Task: estimate the DFT (r2SCAN) result for PdSrP in P-6m2.
Answer: least plasma energy over polarisations 1.55 eV, share of sunlight that a flat surface absorbs 49 %, plasmonic quality −ε1/ε2 at 800 nm 0.90, reflectance at 800 nm 58 %, transmittance of daylight through a film 10 nm thick 54 % and contrast of the reflectance between polarisations at 800 nm 52 points

Q: What does DFT (r2SCAN) give for Ta2W2Al11 in C2/m (wavelength: 633, thickness: 10)?
A: The least plasma energy over polarisations is 1.46 eV, the reflectance at 633 nm is 53 %, the plasmonic quality −ε1/ε2 at 633 nm is 0.00, the lightness L* is 77, the redness a* is 1 and the yellowness b* is 1.